[GGA-PBE] α-sodium iridate: energy of formation = -1.28 eV/atom
[SevenNet-l3i5+D3(BJ) (machine-learned potential)] PCl3 (phosphorus trichloride) (#173): energy of formation = -0.79 eV/atom
[SevenNet-0 (machine-learned potential)] SrCdNF (#160) (remark: doubtful: it relaxed to a cell whose proportions differ from the given one's by over 8%): energy of formation = -1.30 eV/atom
[LDA] BaPt2Se3 (P41212) (remark: doubtful: it includes the strain energy of another functional's geometry): energy of formation = -0.76 eV/atom
[PET-OMat-S (machine-learned potential)] GaMn (#198): energy of formation = -0.06 eV/atom
[SevenNet-0+D3(BJ) (machine-learned potential)] GeSi6C7 (#160): energy of formation = -0.22 eV/atom
[GGA-PBE] H2NbBiO6 (#148): energy of formation = -1.22 eV/atom
[r²SCAN] TiWSe2Te2 (#187) (remark: doubtful: it includes the strain energy of another functional's geometry): energy of formation = -0.57 eV/atom